First-principles data

TiSiC2 in P3m1, #156, lattice parameters set to ZrSiC2 values
functional: DFT (PBEsol)
remark: without LO-TO splitting
highest-frequency Γ mode without LO–TO splitting: 697 cm⁻¹

Mg2GaAl3O8 in Cm, +1.2% uniaxial strain along [010]
functional: DFT (PBEsol)
electron effective mass m*: 0.33 m0

TaWNbSi6 in Fmm2, #42
functional: DFT (PBEsol)
mean atomic volume: 14 Å3/atom

hexagonal CuSe, (0001)-plane biaxial strain: +0.8%
functional: DFT (PBEsol)
electronic DOS in a window of about ±0.4 eV centered on the Fermi energy: 0.344 states/eV per atom
strain-induced change in total energy: 1.446 meV atom⁻¹
direction-averaged in-plane stress σ_ip (positive for tension): 1.612 GPa

In9MgLa2 in P-3m1, #164, (0001)-plane biaxial strain: -1.5%
functional: DFT (PBE)
mean atomic volume: 26 Å3/atom

ordered In0.75Ga0.25 in Cmmm, #65, P = 1 GPa
functional: DFT (PBEsol)
minimum optical phonon frequency ω_min at the Γ point (imaginary modes negative): 33.76 cm⁻¹

GaInAl2O6 in R3, #146, (0001)-plane biaxial strain: +2%, cell clamped out of plane
functional: DFT (PBE)
calculated bandgap energy: 2.6 eV

Pt2Co9La in P4/mbm, #127
functional: DFT (PBE)
mean atomic volume: 13 Å3/atom

VCr3C4 in Pmmm
functional: PBE+rVV10L
electronic DOS in a window of about ±0.2 eV centered on the Fermi energy: 0.926 states/eV per atom
spin polarization ratio near the Fermi energy: 39.80 %
maximum local spin moment: 1.262 μB

ZrSSe, 2D form, +1.6% equibiaxial in-plane strain
functional: HSE06@PBE
remark: doubtful
ionisation energy: 6.3 eV

Mo3W2Nb in Cmm2, #35, (010)-plane biaxial strain: -1.5%
functional: DFT (r2SCAN)
distance from Mo to its farthest first-shell neighbor: 3.219 Å
out-of-plane strain normal to (010): 1.261 %

TiSSe, 2D form
functional: GFN1-xTB (tight binding)
remark: doubtful: so small a gap may close between the k-points
calculated bandgap energy: 0.1 eV